Task: estimate the PET-MAD-S 1.6 (machine-learned potential) result for Bi1 Li2 Sc1 Te4 (space group P2/m) (on the lattice of Li2YBiTe4) (remark: without LO-TO splitting).
Answer: ω$_{max}$(Γ) 215 cm^-1

Task: estimate the r2SCAN result for NbZn2Ga (space group P4/mmm) (remark: without LO-TO splitting).
Answer: ω$_{max}$(Γ) 252 cm^-1

Task: estimate the HSE06 result for Al2 As1 B2 N3 (space group Pmm2) (remark: without LO-TO splitting).
Answer: ω$_{max}$(Γ) 955 cm^-1

Task: estimate the PBEsol result for Hg2 Mg1 Se4 Zn1 (space group R3m) (on the lattice of MgHg2ZnS4) (remark: without LO-TO splitting).
Answer: ω$_{max}$(Γ) 354 cm^-1

Q: What does PBEsol give for As1 Cu1 La1 (space group P6$_3$/mmc) (on the lattice of LaAgAs) (remark: without LO-TO splitting)?
A: The ω$_{max}$(Γ) is 155 cm^-1.

Task: estimate the PBEsol result for La1 Mg1 Ni2 (space group R$\bar{3}$m) (remark: without LO-TO splitting).
Answer: ω$_{max}$(Γ) 327 cm^-1

Task: estimate the PET-OMat-S (machine-learned potential) result for Ba2 Co1 O6 Sb1 (space group Fm$\bar{3}$m) (remark: not the ground state; without LO-TO splitting).
Answer: ω$_{max}$(Γ) 620 cm^-1

Q: What does PBEsol give for Ag2ZnGeS4 (space group Pc) (remark: without LO-TO splitting)?
A: The ω$_{max}$(Γ) is 376 cm^-1.

Q: What does PBEsol give for Co1 Si1 Ta4 (space group I422) (-0.8% uniaxial strain along [110]) (remark: without LO-TO splitting)?
A: The ω$_{max}$(Γ) is 436 cm^-1.

Task: estimate the PBEsol result for Au1 La1 Pt1 Zn1 (space group R3m) (remark: without LO-TO splitting).
Answer: ω$_{max}$(Γ) 191 cm^-1

Task: estimate the GFN1-xTB (tight binding) result for ordered AlP$_{0.75}$As$_{0.25}$ (space group P$\bar{4}$m2) (+1% biaxial strain in the (001) plane) (remark: without LO-TO splitting).
Answer: ω$_{max}$(Γ) 412 cm^-1

Q: What does vdW-DF-cx give for InBiCl6 (space group P312) (remark: without LO-TO splitting)?
A: The ω$_{max}$(Γ) is 253 cm^-1.

Task: estimate the r2SCAN result for As3 Sb1 Sn2 Zn2 (space group C2) (-2.4% biaxial strain in the (001) plane) (remark: without LO-TO splitting).
Answer: ω$_{max}$(Γ) 239 cm^-1

Task: estimate the r2SCAN+D3(BJ) result for S1 Se1 Sn1 (space group P6$_3$mc) (remark: without LO-TO splitting).
Answer: ω$_{max}$(Γ) 329 cm^-1

Q: What does PBEsol give for ordered AlSb$_{0.25}$As$_{0.75}$ (space group P2$_1$) (remark: without LO-TO splitting)?
A: The ω$_{max}$(Γ) is 340 cm^-1.

Task: estimate the MACE-MPA-0 (machine-learned potential) result for OsAgO4 (space group I-4) (remark: doubtful: it relaxed to a cell whose proportions differ from the given one's by over 8%; without LO-TO splitting).
Answer: ω$_{max}$(Γ) 851 cm^-1

Task: estimate the r2SCAN result for Pb4 S5 Sn1 (space group C2/m) (remark: without LO-TO splitting).
Answer: ω$_{max}$(Γ) 220 cm^-1

Q: What does PBEsol give for P3 Pb1 Sb1 Sn2 Zn1 (space group P1) (-0.5% biaxial strain in the (100) plane) (remark: without LO-TO splitting)?
A: The ω$_{max}$(Γ) is 331 cm^-1.

Q: What does PBEsol give for B2 CoFe (space group Pm$\bar{3}$m) (-1.2% biaxial strain in the (110) plane) (remark: without LO-TO splitting)?
A: The ω$_{max}$(Γ) is 269 cm^-1.

Task: estimate the r2SCAN result for MgBe5S2Te4 (space group P3m1) (remark: without LO-TO splitting).
Answer: ω$_{max}$(Γ) 610 cm^-1

Q: What does r2SCAN give for Al1 Cr6 Ge1 (space group Pm$\bar{3}$) (on the lattice of Mo6AlGe) (remark: without LO-TO splitting)?
A: The ω$_{max}$(Γ) is 340 cm^-1.

Task: estimate the PBEsol result for O1 Ti1 Zr3 (space group Pm$\bar{3}$m) (remark: without LO-TO splitting).
Answer: ω$_{max}$(Γ) 517 cm^-1

Q: What does PBEsol give for ScAuTe2 (space group R-3m) (remark: without LO-TO splitting)?
A: The ω$_{max}$(Γ) is 250 cm^-1.

Task: estimate the PBEsol+SOC result for Ca1 Cu1 F1 Te1 (space group P4/nmm) (-1.5% biaxial strain in the (001) plane) (remark: without LO-TO splitting).
Answer: ω$_{max}$(Γ) 299 cm^-1

Q: What does PET-OMat-S (machine-learned potential) give for Cu2 Ni1 Sn1 (space group Amm2) (remark: without LO-TO splitting)?
A: The ω$_{max}$(Γ) is 230 cm^-1.

Q: What does HSE12 give for Au2 Ba1 Ga2 (space group I4/mmm) (+0.75% uniaxial strain along [001]) (remark: without LO-TO splitting)?
A: The ω$_{max}$(Γ) is 162 cm^-1.

Task: estimate the HISS result for Rb2NaCaF6 (space group Fm-3m) (at 9 GPa) (remark: without LO-TO splitting).
Answer: ω$_{max}$(Γ) 526 cm^-1

Task: estimate the PBEsol result for Ba2 O6 Ru1 Zn1 (space group Fm$\bar{3}$m) (remark: not the ground state; without LO-TO splitting).
Answer: ω$_{max}$(Γ) 717 cm^-1

Q: What does PBEsol give for ScAgGa (space group P-6m2) (-0.75% uniaxial strain along [1-100]) (remark: without LO-TO splitting)?
A: The ω$_{max}$(Γ) is 220 cm^-1.

Q: What does vdW-DF3-opt1 give for Ta3 Tl1 (space group P4/mmm) (at 4.5 GPa) (remark: without LO-TO splitting)?
A: The ω$_{max}$(Γ) is 188 cm^-1.

Q: What does PBEsol give for Fe1 Mn1 Nb1 (space group Imma) (remark: without LO-TO splitting)?
A: The ω$_{max}$(Γ) is 305 cm^-1.

Q: What does r2SCAN give for SrCaAgSb (space group F-43m) (remark: without LO-TO splitting)?
A: The ω$_{max}$(Γ) is 148 cm^-1.